Formula; Space group; Case; Theory; Remark; Result; experiment
ordered Sb2S1.5Te1.5; C2/m, No. 12; (001)-plane biaxial strain: +1%; r2SCAN+D3(BJ); -; "lattice parameter along the a axis 20.87 Å; cell parameter along the b axis 4.125 Å; lattice parameter c 6.900 Å; D_calc 5.418 g/cc; mean nearest-neighbour distance 2.756 Å; shortest bond length from Te to its first coordination sphere 2.964 Å"; -
2H-GaCuO2; -; -; r2SCAN+D3(BJ); doubtful: it includes the strain energy of another functional's geometry; formation enthalpy -1.54 eV atom⁻¹; -
NiPtCu6; Fm-3m; -; PET-OMat-S (machine-learned potential); -; "G_Hill 57.56 GPa; Young's modulus (Voigt–Reuss–Hill average) 153.9 GPa; elastic stiffness c11 196.9 GPa; elastic stiffness c12 137.2 GPa; elastic stiffness c44 89.14 GPa"; -
lithium chromium sulfide (LiCrS2); P-3m1, No. 164; -; r2SCAN; not the ground state; magnetic moment per atom 0.75 μ_B/atom; -
GeC3; P-4m2; -; HSE06@PBE; -; calculated bandgap 2.26 eV; -
KTaO3; Pm-3m; -; GW (G0W0 from LDA); -; calculated bandgap 3.59 eV; band gap 3.5 eV (n-type)
magnesium zinc oxide (MgZn2O3); P3m1, No. 156; +1.5% (0001) biaxial strain, out-of-plane dimension fixed; rigid-ion Morse (force field); without LO-TO splitting; ω_max(Γ) 657 cm^-1; -
Ba2PSbO6; Fm-3m, No. 225; -; HSE06@PBE; -; calculated bandgap 2.91 eV; -
B2 ZnEr; Pm-3m, No. 221; +2% strain applied along the [110] axis; PBEsol; -; "D_calc 8.860 g/cc; mean nearest-neighbour distance 3.029 Å; shortest bond length from Er to its first coordination sphere 3.029 Å; maximum first-shell Er–neighbour separation r_max 3.068 Å; mean ε_trans -0.415 %"; -
Te2GeO6; P21/c, No. 14; -; PBE0@PBE; -; calculated bandgap 5.84 eV; -
tetragonal PbTiO3; P4mm; +2% biaxial strain in the (001) plane, other dimensions held; PBE; -; "strain-induced change in total energy 7.698 meV/atom; mean in-plane normal stress in the tension-positive convention 4.534 GPa"; -
magnesium zirconium tin oxide (Mg2ZrSnO6); P4/mmm, No. 123; -; SevenNet-l3i5 (machine-learned potential); -; incompressibility 159 GPa; -
tantalum molybdenum arsenide (TaMo3As4); Cmc21, No. 36; under +6.75% shear between [001] and [010]; r2SCAN; -; calculated bandgap 0.00 eV; -
LuScTa2O8; P2; -; PBE; doubtful; m_e* 1.81 m₀; -
cadmium zinc oxide (CdZn5O6); P3m1, No. 156; +1% (0001) biaxial strain, out-of-plane dimension fixed; PBE; doubtful: the gap is so narrow that the bands may be inverted; m_e* 0.08 m₀; -
InB2P3; R3, No. 146; (11-20)-plane biaxial strain: -1%; PBE; -; mean atomic volume 16.0 Å³/atom; -
yttrium indium nitride (YInN2); P21/m, No. 11; (010)-plane biaxial strain: -1.5%; SevenNet-0+D3(BJ) (machine-learned potential); -; "strain-induced change in total energy 5.593 meV/atom; mean in-plane normal stress in the tension-positive convention -4.512 GPa"; -
yttrium aluminum nitride (Y6AlN7); C2/m, No. 12; -; SevenNet-l3i5 (machine-learned potential); -; mean atomic volume 14.1 Å³/atom; -
intermetallic Fe3Co3Ni4; P4mm, No. 99; +2% strain applied along the [001] axis; PBE; -; mean atomic volume 11.2 Å³/atom; -
beta-AgI; -; -; LDA; -; incompressibility 41 GPa; bulk modulus 24 GPa (B4, 295 K)
B3N2P; Cm, No. 8; -2.4% strain applied along the [010] axis; PBEsol; -; m_e* 0.48 m₀; -
niobium arsenide (NbAs2); Pa-3, No. 205; -; PET-MAD-S 1.6 (machine-learned potential); -; E − E(C2/m) 636.7 meV/atom; -
potassium iron tin oxide (KFeSn3O8); Cm, No. 8; -; PBE+U; -; magnetic moment per atom 0.00 μ_B/atom; -
zinc-blende HgSe; -; -; B3LYP; -; calculated bandgap 0.00 eV; band gap 0.0 eV (zero-gap material)